| compound | symmetry | case | method | result |
|---|---|---|---|---|
| HfTiN | Cmmm | +2.4% uniaxial strain along [010] | rev-vdW-DF2 | D(E) averaged from about 0.2 eV below to about 0.2 eV above EF 0.472 states/eV per atom |
| Fe4C | Pm-3m | on the lattice of Fe4N | DFT (PBE) | D(E) averaged from about 0.2 eV below to about 0.2 eV above EF 0.971 states/eV per atom; spin polarization P close to the Fermi level -75.12 %; largest local spin magnetic moment μ_spin 3.000 Bohr magnetons |
| orthorhombic IrPtGeSi | Pmn21, no. 31 | - | DFT (LDA) | D(E) averaged from about 0.2 eV below to about 0.2 eV above EF 0.143 states/eV per atom |
| tetragonal Na5NiSO2 | P4/mmm, no. 123 | +1% biaxial strain parallel to (100) | DFT (PBE) | D(E) averaged from about 0.2 eV below to about 0.2 eV above EF 0.612 states/eV per atom; spin polarization P close to the Fermi level -100 %; largest local spin magnetic moment μ_spin 0.760 Bohr magnetons |